Calculated properties

A Ni-for-Al substitution in corundum (Al2O3) (net spin 2 μB at charge -1 and 1 μB at charge -2) was studied in HSE06, where its double acceptor level (-/2-) above Ev equals 7.07 eV and its double acceptor level (-/2-) below Ec equals 1.05 eV.

Cu on Si's site in ZrSiO4 (I41/amd) was studied in DD-RSH-CAM (remark: less sure for a partly filled d or f shell; this method missed its lab check), where its triple acceptor level (2-/3-) above Ev equals 7.28 eV and its triple acceptor level (2-/3-) below Ec equals 0.72 eV.